Simulation summary

Task: estimate the DD-r2SCAN + one-dimensional multiphonon theory with HSE06 coupling result for the complex formed by a Sr atom occupying a Hf lattice site and a vacancy on the O sublattice (Sr_Hf–V_O) in monoclinic hafnium oxide [P21/c, no. 14] (O site type: 3 × Hf at mean 2.08 Å, spin polarization 1 μB at q = -1 and 0 μB at q = -2) (remark: other routes probably dominate; such values missed their lab check badly, and real capture can be far faster).
Answer: direct multiphonon electron capture cross-section at 300 K, charge state -1 7.1e-19 cm²

Q: What does r2SCAN on HSE06 geometries give for the complex formed by an As atom occupying a Si lattice site and a Be atom occupying a Si lattice site (As_Si–Be_Si) in 4H-silicon carbide (4H polytype, charge 0, spin 1/2, on the hexagonal site of Si and the quasi-cubic site of Si, about C1 symmetry, nucleus: Si with 4 C at 1.86 to 1.90 Å, 1.86 Å from the atom with the most spin, the 3rd highest in isotropic coupling's size of 3 such) (remark: the isotropic part lacks core polarization)?
A: The A_iso(²⁹Si) is 23.9 MHz and the silicon-29 dipolar hyperfine coupling constant (A∥ − A_iso)/2 is 0.50 MHz.

Task: estimate the r2SCAN ΔSCF on HSE06 geometries result for a Si atom (bonded to 3 O at 1.61 to 1.66 Å and 1 Si at 2.41 Å; 1.3 Å from the defect's centre; 3.6 Å into the amorphous SiO2 from the interface at the Si face (0001) of 4H-SiC) at an O vacancy (charge +2; 2.7 Å into the amorphous SiO2 from the interface at the Si face (0001) of 4H-SiC) in a stack of SiO2 on the polar faces of 4H-SiC (remark: atoms' shifts narrowly missed their lab check; one small model of the interface; the frozen core made Si's shifts 12% too large in test molecules; not converged with the cell's size).
Answer: E_B(Si 2p, with defect) − E_B(Si 2p, same atom without defect) -0.24 eV

Task: estimate the r2SCAN on HSE06 geometries result for the complex formed by a Ga atom occupying an In lattice site and a Zn atom occupying an In lattice site (Ga_In–Zn_In) in bixbyite indium oxide (charge 0, spin 1/2, on the In site with 6 O at a mean 2.18 Å and the In site with 6 O at a mean 2.19 Å, about C1 symmetry, nucleus: O with 1 Ga at 1.97 Å and 2 In at 2.20 to 2.23 Å, 2.74 Å from the atom with the most spin) (remark: a lower, rearranged state exists; in a test radical the isotropic part was over 25% off the all-electron value).
Answer: Fermi contact hyperfine coupling a_iso of ¹⁷O -9.52 MHz and anisotropic ¹⁷O hyperfine coupling constant b (A∥ = a + 2b) -11.5 MHz

Task: estimate the LAK on r2SCAN geometries result for an O atom (bonded to 3 In and 1 Ga; 2.19 Å from the defect) at interstitial H (charge -1; as a hydroxyl; nearest metals Ga at 2.4 Å, In at 2.6 Å, In at 2.7 Å, In at 2.8 Å and In at 2.9 Å) in non-crystalline In-Ga oxide of metal composition In:Ga = 3:1 (remark: such values missed their lab check; a learned potential made the glass; metals trap two of the electrons, and in HSE06 such forms are almost never as stable as charge +1; includes a lasting rearrangement of the glass).
Answer: oxygen-17 quadrupolar coupling C_Q -1.00 MHz

Q: What does PBEsol give for randomly placed As atoms on Cu sites in copper [Fm-3m, no. 225] (2.9 defects per 100 lattice sites)?
A: The smallest nearest-neighbour separation between arsenic atoms is 2.89 angstrom, the d_min(As–Cu) is 2.43 angstrom and the smallest nearest-neighbour separation between copper atoms is 2.44 angstrom.

Task: estimate the r2SCAN result for C on Al's site next to F on O's site in alpha-Al2O3 [R-3c] (charge +3, C1 symmetry, local vibrational mode: the 2nd highest of 3) (remark: its lab check passed, but had no case like this).
Answer: harmonic frequency ω 1389 cm⁻¹, harmonic vibrational wavenumber after ¹²C → ¹³C isotopic substitution of the defect's C 1349 cm⁻¹ and harmonic wavenumber after ¹⁶O → ¹⁸O isotopic substitution of one oxygen atom 1.30 Å from the defect's carbon 1379 cm⁻¹

Task: estimate the r2SCAN result for an O atom (bonded to 2 In, 1 Ga and 1 Zn; 3.59 Å from the defect) at interstitial H (charge -1; as H on metal; nearest metals Ga at 1.6 Å, Zn at 2.4 Å, Ga at 2.8 Å, Zn at 2.9 Å and Ga at 3.0 Å) in amorphous In-Ga-Zn oxide (In:Ga:Zn = 1:4:1) (remark: not checked against measurements; a learned potential made the glass; usually not the lowest form at this charge; without the cell's charged background, about 0.2 eV higher per unit of positive charge; with the core hole its sign may differ).
Answer: O 1s XPS binding energy shift (initial-state approximation) referenced to the mean of all O sites in the defect-free film 0.18 eV and initial-state ΔBE(O 1s) vs. the same atom without the defect -0.04 eV

Task: estimate the HSE06 result for interstitial H near the interface of HfO2/SiO2 on Si(110) (3.4 Å into the Si from interface 1, the upper (110) face of Si against SiO2, bonded to 2 Si at charge +1, bonded to 1 Si at charge -1) (remark: one site in one model; its depth differs with its charge; this method missed its lab check; includes rebonding).
Answer: configuration-coordinate difference ΔQ between the +1 and -1 charge states 5.5 amu^½ Å

Task: estimate the TASK result for W-on-Hf substitutional defect near the amorphous HfO2/amorphous SiO2 heterointerface (0.3 Å from interface 2 in a-HfO2, coordinated by 7 O) (remark: one site in one model; not converged with the cell's size; the same calculation in HSE06 missed its lab check).
Answer: disproportionation energy U_eff for 2 D^q → D^(q+1) + D^(q−1), q = +1 0.62 eV and disproportionation energy U_eff for 2 D^q → D^(q+1) + D^(q−1), q = 0 1.36 eV

Task: estimate the RPBE//rev-vdW-DF2 result for the reaction SiF3CH3* → CH3* + SiF3* on Si/Ti-terminated C54-TiSi2(131) (axes a < b < c) (remark: not checked against measurements).
Answer: ΔE_r (each adsorbed species calculated separately) 0.03 eV

Q: What does HSE06+D3(BJ)//r2SCAN+rVV10 give for a 4-atom antimony cluster adsorbed on the α-cristobalite SiO2(101) surface bearing 2.4 trimethylsiloxy and 2.4 OH groups per nm² (most stable configuration found, no reaction with the surface) (remark: the same calculation in r2SCAN+rVV10 missed its lab check; may include a change of the surface itself)?
A: The binding energy per atom relative to free atoms (positive = bound) is 2.46 eV.

Q: What does PBEsol (partly with r2SCAN force constants) + T-matrix and Boltzmann transport give for a Br atom occupying an O lattice site (Br_O) in indium gallium zinc oxide [R3m, no. 160] (ordered crystal model, O site in a 1 Ga/3 Zn coordination shell, defect charge q = +1, N_def = 1×10^20 cm^-3, phonon-electron scattering omitted) (remark: the same calculation in r2SCAN missed its lab check on dopants that give free carriers; the defect's scattering is probably a little low; the real, disordered material conducts heat much less well)?
A: The in-plane (⊥ c) lattice thermal conductivity at 300 K is 19.3 W/(m K) and the κ_ph(300 K) along c is 14.0 W/(m K).

Task: estimate the r2SCAN+rVV10 + harmonic transition-state theory on rescaled rev-vdW-DF2 geometries and vibrations result for out-diffusion of S at Si-terminated MnP-structured RhSi(011) (cell axes b < a < c, 1.3 S per nm², starting at the favoured site 2.15–4.3 Å deep and ending at the favoured site ≤ 2.15 Å deep) (remark: not checked against measurements; a whole plane shifted sideways, so it may depend on the slab's size; a lower route may have been missed; rough, as the saddle is mainly a motion of other atoms; the saddle leads to a state with a displaced host atom).
Answer: log₁₀(k/s⁻¹) at 200 °C -5.7, log₁₀(k/s⁻¹) at 300 °C -2.4 and log₁₀(k/s⁻¹) at 400 °C -0.1

Task: estimate the rev-vdW-DF2 result for a bilayer of WSiGeN4 (N-Si-N-W-N-Ge-N from the bottom) on WSi2N4 sliding from AbBcBbA BaAcAaB to AbBcBbA CbBaBbC stacking (registry given bottom first, anions in caps, strained to a shared lattice constant a) (remark: not checked against measurements).
Answer: a 2.933 angstrom, change in the electrostatic potential step (top vacuum minus bottom vacuum) -0.6 mV, switchable 2D polarization (half the absolute change in out-of-plane dipole moment per unit area) 0.002 pC/m and peak interlayer shear stress (out of AbBcBbA BaAcAaB stacking) 1208 MPa

Task: estimate the RPBE//rev-vdW-DF2 result for the reaction Co(acac)2* → Co(acac)* + acac* on Al/Co-terminated CoAl(110) (acac: acetylacetonate).
Answer: transition-state energy relative to the gas-phase reactant 1.03 eV

Task: estimate the r2SCAN+rVV10 with HSE06 band edges + a polaron self-interaction correction result for a Br atom occupying an O lattice site (Br_O) in α-molybdenum trioxide (Wyckoff position 4c, coordinated by 1 Mo at an average distance of 1.67 Å, most favourable growth conditions, Δμ_Br = -1.08 eV and Δμ_O = -1.59 eV relative to the elemental phases) (remark: a lower state may be missing; not converged with the cell's size; not checked against measurements).
Answer: formation energy at the VBM for charge state 0 1.98 eV

Q: What does r2SCAN give for a Zn atom (bonded to 4 O; 3.78 Å from the defect) at an O vacancy holding one H (charge +1; as H on metal; the missing O was bonded to 1 In and 2 Zn; nearest metals Zn at 1.8 Å, In at 2.0 Å, Zn at 2.6 Å, Zn at 3.4 Å and Zn at 3.4 Å) in a-InGaZnO (In:Ga:Zn = 2:1:3) (remark: such values missed their lab check; a learned potential made the glass)?
A: The C_Q(⁶⁷Zn) is 25.7 MHz and the EFG asymmetry parameter η is 0.66.

Q: What does DD-r2SCAN give for a vanadium atom occupying an Al lattice site in wurtzite aluminum nitride (minimum-energy configuration at every charge state) (remark: not checked against measurements)?
A: The (0/+1) charge transition level above the VBM is 2.59 eV, the pressure coefficient of ε(+1/0) − E_V is 14 meV/GPa and the pressure coefficient of the (+1/0) transition level relative to the conduction band, as depth below the CBM is 30 meV/GPa.

Q: What does optB88-vdW//rev-vdW-DF2 give for the reaction Mo((CH3)3CN)2Cl2* → Mo((CH3)3CN)2Cl* + Cl* on Mo(110) precovered with 9.1 NH per nm² (in-plane cell area 1.75 nm²) (remark: the same calculation in rev-vdW-DF2 missed its lab check on clean surfaces' barriers; the layer has a lower arrangement that the search missed; the barrier may be far too high, as the path may not begin at the reactant's lowest pose; no saddle was found on the path)?
A: The energy of the highest point on the proposed path relative to the gas-phase reactant is -3.13 eV.

Q: What does RPBE ΔSCF on r2SCAN+rVV10 geometries give for a C atom (in C2H3O; bonded to O and C, and to 3 Ta of the surface) of reacted acetic acid (split into C2H3O (on Ta), O (on Ta) and H (on Ta)) on bare θ-TaN(0001), ending in Ta (coverage 1.12 per nm²) (remark: its lab check passed, but had no case like this; the surface is metastable, as it has a lower form; other products may be lower)?
A: The C 1s BE (vs. E_F, one-point calibration to experiment) is 284.95 eV.

Q: What does HSE06 give for the complex formed by a Si atom occupying a Ga lattice site and a vacancy on the Ga sublattice (Si_Ga–V_Ga) in zinc-blende gallium phosphide [F-43m, no. 216] (charge -1, spin 1/2, about C1 symmetry, nucleus: Si with 4 P at 2.22 to 2.30 Å, part of the defect, 4.54 Å from the atom with the most spin) (remark: the isotropic part lacks core polarization)?
A: The A_iso(²⁹Si) is 2.17 MHz and the silicon-29 dipolar hyperfine coupling constant (A∥ − A_iso)/2 is -0.18 MHz.

Task: estimate the ωB97M-V/SMD//B3LYP-D4 result for the aqueous cleavage of the Si-Si bond of Si(OH)3-SiH2CH3 (a cluster model of carbon-doped silicon) by HF (3 further explicit waters, etchant at 1 mol/L, an alternative to the lowest path found, associative path) (remark: this method missed its lab check).
Answer: maximum Gibbs energy rise from the reactants or any minimum to a later transition state at 25 °C 117.4 kJ mol⁻¹

Task: estimate the ωB97X-D3(BJ) result for the gas-phase insertion SiH(N(CH3)2)3 + GeH2 → CH3N(CH3)Si(GeH3)(N(CH3)2)N(CH3)CH3.
Answer: entropy of reaction at 298 K and 1 bar -147.6 J/(mol K) and change in zero-point energy on reaction 11.1 kJ mol⁻¹

Task: estimate the BEEF-vdW on rev-vdW-DF2 geometries result for an ordered monolayer of the carboxylic acid C11H5F17O2 (R-COOH → RCOO* + ½ H2, R = 1H,1H,2H,2H-perfluorodecyl) on pristine Rh(111) (molecules packed at 2.3 per nm², 1 to a cell) (remark: this kind of calculation missed its lab check; such changes were mostly too negative).
Answer: work function difference (coated minus uncoated) -0.48 eV

Task: estimate the HSE06 result for a Be atom occupying a Ga lattice site (Be_Ga) in Al3GaP4 [P-43m, no. 215] (ordered alloy, elemental reference states for all atomic chemical potentials) (remark: not checked against measurements).
Answer: E_form (E_F at midgap) 0.64 eV, equilibrium charge state for a mid-gap Fermi level -1 e and formation energy at the VBM for charge state -1 1.80 eV

Task: estimate the r2SCAN result for a Mg atom occupying a B lattice site (Mg_B) in h-boron nitride [P63/mmc, no. 194] (N↑ − N↓ equivalent to 2 μB at q = +1 and 1 μB at q = 0) (remark: it has rearranged away from the named sites; such values missed their lab check).
Answer: Franck–Condon relaxation energy in charge state +1 after a vertical transition from charge state 0 0.52 eV, Huang–Rhys factor in charge state +1, starting from the geometry of charge state 0 14, 1D effective phonon energy ħΩ, charge +1, +1/0 CCD 31 meV, Franck–Condon relaxation energy in charge state 0 after a vertical transition from charge state +1 0.48 eV, Huang–Rhys factor in charge state 0, starting from the geometry of charge state +1 12 and 1D effective phonon energy ħΩ, charge 0, +1/0 CCD 30 meV

Task: estimate the LAK on r2SCAN geometries result for an O atom (neighbours Zn at 1.87 Å (which has 3 O), Zn at 1.93 Å (4 O), Zn at 1.98 Å (4 O), Zn at 2.29 Å (4 O); 2.61 Å from the defect) at interstitial H (charge -1; as H on metal; nearest metals Zn at 1.7 Å, Zn at 1.7 Å, Ga at 2.9 Å, Zn at 3.2 Å and Zn at 3.2 Å) in non-crystalline Ga-Zn oxide of metal composition Ga:Zn = 1:5 (remark: such values missed their lab check; a learned potential made the glass; usually not the lowest form at this charge; the sign means little, as η is near 1).
Answer: oxygen-17 quadrupolar coupling C_Q 3.56 MHz and EFG asymmetry parameter η 0.94

Task: estimate the PBEsol on r2SCAN+rVV10 geometries result for a capacitor stack at 0 V (film: wurtzite AlN (0001), both electrodes: Ru (0001)) (8 cation planes thick, hcp Ru strained to fit the film, abrupt single-domain model, with 1/3 N removed for each outermost cation at its top interface) (remark: not checked against measurements; a band edge may be pinned at the Fermi level).
Answer: interface-averaged electron Schottky barrier in the up-polarized state minus that in the down-polarized state -1.00 eV

Q: What does rev-vdW-DF2 give for an ordered monolayer of the amine C6H7N (R-NH2 → RNH2*, R = phenyl) on rutile TiO2, clean (110) surface (molecules packed at 3.49 per nm², 2 to a cell) (remark: not checked against measurements; sensitive to the slab's thickness)?
A: The average reaction energy per adsorbate (uncoated surface and gas as reference, negative = favourable) is -1.41 eV and the SAM formation energy per area vs the unfunctionalized surface and gas-phase precursor (favorable when negative) is -4.9 eV/nm².

Task: estimate the r2SCAN on PBEsol geometries result for randomly placed Si atoms on Zr sites in dizirconium silicide [I4/mcm, no. 140] (6.2 defects per 100 lattice sites, i.e. 9% of the Zr sublattice).
Answer: density of states at the Fermi level 0.46 states/(eV atom)

Q: What does ωB97X-D3(BJ) give for the gas-phase ligand exchange Ni(tmeda)Cl2 + SiH3N(CH3)2 → Ni(N(CH3)2)(tmeda)Cl + SiH3Cl (tmeda: tetramethylethylenediamine)?
A: The length of the newly formed Ni–N bond in the first product is 1.86 angstrom, the Mayer bond order (MBO) of the newly formed Ni–N bond in the first product is 0.90, the Hirshfeld charge q(Ni) in the first product is 0.25 e, the r_Si–Cl (new bond in product 2) is 2.05 angstrom, the Si–Cl Mayer bond order in the second product (new bond) is 1.13 and the Si Hirshfeld charge (product 2) is 0.34 e.